Computed values

compound & symmetry & theory & incompressibility [GPa] \\
\hline
CdPtO3 & R-3 & r2SCAN & 165 \\